First-principles data

Compound	Space group	Case	Method	Lowest optical-branch frequency at the BZ center (negative for an imaginary mode) [cm-1]
HfN₄V₃	P4/mmm, tetragonal	-	GFN1-xTB (tight binding)	-87.38
CoNiSi₄	P4/mmm, tetragonal	+1% uniaxial strain along [001]	PET-OMat-S (machine-learned potential)	162.9
Al₃CuNi	P3m1, trigonal	-	SevenNet-0 (machine-learned potential)	109.6
Cd₂HgS₃	I-4m2, tetragonal	-1% biaxial strain in the (001) plane	PET-OMat-S+D3(BJ) (machine-learned potential)	28.03